Calculated properties

cristobalite-type BPO4 (I-4) by hybrid DFT (HSE06) → calculated largest gap near EF 9.546 eV, calculated highest occupied to lowest unoccupied eigenvalue gap 9.546 eV
HfGeO₄ (I4₁/a), neutral vacant Ge site (Va_Ge), 24-atom cell by DFT (PBE) → calculated largest gap near EF 3.389 eV, calculated highest occupied to lowest unoccupied eigenvalue gap 0.372 eV
TiHfO₄ (P2₁) by DFT (LDA) → calculated largest gap near EF 2.632 eV, calculated highest occupied to lowest unoccupied eigenvalue gap 2.632 eV; vs measured: TiHfO4 (orthorhombic, Pbcn): optical gap = 3.42 eV (film, as deposited, indirect allowed transition, XPS Hf:Ti 0.48:0.52, optical absorption)
GeSi₅N₈ (I4̄), neutral vacant Si site (Va_Si) (site 2 of 2), 28-atom cell by hybrid DFT (HSE06) → calculated largest gap near EF 2.508 eV, calculated highest occupied to lowest unoccupied eigenvalue gap 1.446 eV, total spin magnetic moment of the cell 4 Bohr magnetons, maximum site-projected spin moment 0.527 Bohr magnetons